Computed values

At the HSE06 level, Ta on Hf's site next to interstitial H in HfO2 [Pca21] (charge -1, spin 1/2, about C1 symmetry, nucleus: Hf with 7 O at 2.06 to 2.25 Å, 3.67 Å from the atom with the most spin) (remark: hardly checked against measurements for such a metal; the electron may be partly the host's own; the isotropic part lacks core polarization) shows an isotropic component of the ¹⁷⁷Hf hyperfine tensor of 5.38 MHz and a dipolar ¹⁷⁷Hf hyperfine coupling constant T (A∥ = a_iso + 2T) of 0.38 MHz.